compound & symmetry & case & functional & density of states within about 0.4 eV of the Fermi level [states/eV per atom] \\
\hline
LaZrNi8B2 & P6/mmm & neutral B vacancy, 36-atom cell & PBEsol & 0.625 \\
CsNaCd2Sb2 & P-3m1 & - & HSE06 & 0.042 \\
ordered Na$_{0.25}$Li$_{0.75}$BC & #187 & - & WC & 0.047 \\
L12 AuCu3 & Pm-3m & Zn substituting for Cu, 1 in 24 & HSE06 & 0.240 \\
Ni$_{2}$Ti$_{2}$Zn$_{3}$ & #166 & Co$_{Ni}$ center, 1 in 8 & HSE12 & 0.321 \\
AuHf$_{4}$Rh & #123 & Y$_{Hf}$ center (13-fold site), 1 in 16 & HISS & 0.417 \\
Al$_{6}$CaIr & #123 & - & r2SCAN & 0.347 \\
Ag$_{4}$In$_{8}$La & #12 & - & BEEF-vdW & 0.384 \\